BEEF-vdW on rev-vdW-DF2 geometries gives an ordered monolayer of the thiol C7H8S (R-SH → RS* + H*, R = benzyl, H* on a surface anion) on unpassivated (110) face of rutile-structured SnO2 (remark: not checked against measurements; sensitive to the slab's thickness; a small difference, which magnifies errors) a reaction energy per additional molecule as coverage goes from 2.33 to 3.11 nm⁻² (negative if favourable) of -1.5 eV and a reaction energy per additional molecule as coverage goes from 3.11 to 4.66 nm⁻² (negative if favourable) of 0.2 eV.
rev-vdW-DF2 predicts that an ordered monolayer of the carboxylic acid C13H10O2 (R-COOH → RCOO* + H*, R = biphenyl-4-yl, H* on a surface anion) on uncovered (10-10) surface of hexagonal wurtzite-type ZnO (remark: not checked against measurements; a small difference, which magnifies errors) has a reaction energy per additional molecule as coverage goes from 2.39 to 2.98 nm⁻² (negative if favourable) of -3.2 eV and a reaction energy per additional molecule as coverage goes from 2.98 to 3.98 nm⁻² (negative if favourable) of -1.9 eV.
rev-vdW-DF2 predicts that an ordered monolayer of the alkyne C8H6 (R-C≡CH → RCC* + ½ H2, R = phenyl) on clean Pt(111) single-crystal surface (remark: not checked against measurements; a small difference, which magnifies errors) has a reaction energy per additional molecule as coverage goes from 3.75 to 4.28 nm⁻² (negative if favourable) of -1.0 eV.
rev-vdW-DF2 predicts that an ordered monolayer of the amine C18H39N (R-NH2 → RNH2*, R = octadecyl) on clean Au(111) single-crystal surface (remark: not checked against measurements; without the herringbone reconstruction; a small difference, which magnifies errors; at one density or more, not every molecule is bonded to the surface) has a reaction energy per additional molecule as coverage goes from 3.92 to 4.58 nm⁻² (negative if favourable) of -1.2 eV and a reaction energy per additional molecule as coverage goes from 4.58 to 5.49 nm⁻² (negative if favourable) of -2.9 eV.
rev-vdW-DF2 predicts that an ordered monolayer of the phosphonic acid C11H25O4P (R-PO(OH)2 → RPO3H* + ½ H2, R = 11-hydroxyundecyl) on clean Rh(111) single-crystal surface (remark: not checked against measurements; a small difference, which magnifies errors) has a reaction energy per additional molecule as coverage goes from 3.22 to 4.02 nm⁻² (negative if favourable) of -2.5 eV and a reaction energy per additional molecule as coverage goes from 4.02 to 4.60 nm⁻² (negative if favourable) of -2.3 eV.
optB88-vdW on rev-vdW-DF2 geometries gives an ordered monolayer of the carboxylic acid C19H38O2 (R-COOH → RCOO* + ½ H2, R = octadecyl) on clean Pd(111) single-crystal surface (remark: not checked against measurements; r2SCAN+rVV10's magnetism here may be an artefact; a small difference, which magnifies errors) a reaction energy per additional molecule as coverage goes from 3.81 to 4.36 nm⁻² (negative if favourable) of -2.6 eV and a reaction energy per additional molecule as coverage goes from 4.36 to 5.09 nm⁻² (negative if favourable) of -1.5 eV.
optB88-vdW on rev-vdW-DF2 geometries predicts that an ordered monolayer of the thiol C6HF5S (R-SH → RS* + ½ H2, R = pentafluorophenyl) on clean Ir(111) single-crystal surface (remark: not checked against measurements; a thicker slab probably binds a little more strongly; a small difference, which magnifies errors; at one density or more, a ring has leant over, and binds through its carbons) has a reaction energy per additional molecule as coverage goes from 2.62 to 3.14 nm⁻² (negative if favourable) of -1.4 eV and a reaction energy per additional molecule as coverage goes from 3.14 to 3.93 nm⁻² (negative if favourable) of -1.6 eV.
rev-vdW-DF2 gives an ordered monolayer of the thiol C12H23F3S (R-SH → RS* + H*, R = 12,12,12-trifluorododecyl, H* on a surface anion) on unpassivated (110) face of rutile-structured TiO2 (remark: not checked against measurements; sensitive to the slab's thickness; a small difference, which magnifies errors) a reaction energy per additional molecule as coverage goes from 2.61 to 3.49 nm⁻² (negative if favourable) of -1.2 eV.
BEEF-vdW on rev-vdW-DF2 geometries gives an ordered monolayer of the sulfonic acid C18H38O3S (R-SO3H → RSO3* + H*, R = octadecyl, H* on a surface anion) on bare tetragonal SrTiO3(001), SrO-ended (remark: not checked against measurements; a small difference, which magnifies errors) a reaction energy per additional molecule as coverage goes from 2.20 to 3.30 nm⁻² (negative if favourable) of -3.5 eV and a reaction energy per additional molecule as coverage goes from 3.30 to 4.95 nm⁻² (negative if favourable) of -2.2 eV.
BEEF-vdW on rev-vdW-DF2 geometries gives an ordered monolayer of the amine C6H7N (R-NH2 → RNH2*, R = phenyl) on bare AlN(10-10) (remark: not checked against measurements; a small difference, which magnifies errors; at one density or more, protons moved, so the layer isn't quite the equation's product) a reaction energy per additional molecule as coverage goes from 2.59 to 3.24 nm⁻² (negative if favourable) of -2.9 eV and a reaction energy per additional molecule as coverage goes from 3.24 to 4.32 nm⁻² (negative if favourable) of -1.6 eV.
BEEF-vdW on rev-vdW-DF2 geometries gives an ordered monolayer of the thiol C12H26S (R-SH → RS* + ½ H2, R = dodecyl) on clean Cu(110) single-crystal surface (remark: not checked against measurements; without the metal adatoms that real thiolates bind; a thicker slab binds a little more weakly; a small difference, which magnifies errors) a reaction energy per additional molecule as coverage goes from 3.72 to 4.46 nm⁻² (negative if favourable) of -1.9 eV and a reaction energy per additional molecule as coverage goes from 4.46 to 5.58 nm⁻² (negative if favourable) of -2.2 eV.
BEEF-vdW on rev-vdW-DF2 geometries predicts that an ordered monolayer of the thiol C7H8S (R-SH → RS* + H*, R = benzyl, H* on a surface anion) on pristine α-Al2O3(0001) (remark: not checked against measurements; a small difference, which magnifies errors) has a reaction energy per additional molecule as coverage goes from 2.56 to 3.41 nm⁻² (negative if favourable) of -0.9 eV and a reaction energy per additional molecule as coverage goes from 3.41 to 5.11 nm⁻² (negative if favourable) of -1.0 eV.
rev-vdW-DF2 gives an ordered monolayer of the carboxylic acid C13H10O2 (R-COOH → RCOO* + ½ H2, R = biphenyl-4-yl) on clean Ni(111) single-crystal surface (remark: not checked against measurements; a small difference, which magnifies errors) a reaction energy per additional molecule as coverage goes from 3.21 to 3.85 nm⁻² (negative if favourable) of -2.1 eV and a reaction energy per additional molecule as coverage goes from 3.85 to 4.81 nm⁻² (negative if favourable) of -1.5 eV.
rev-vdW-DF2 predicts that an ordered monolayer of the sulfonic acid C12H26O3S (R-SO3H → RSO3* + H*, R = dodecyl, H* on a surface anion) on unpassivated (110) face of rutile-structured GeO2 (remark: not checked against measurements; sensitive to the slab's thickness; a small difference, which magnifies errors; at one density or more, not every molecule is bonded to the surface) has a reaction energy per additional molecule as coverage goes from 3.74 to 4.20 nm⁻² (negative if favourable) of -1.0 eV.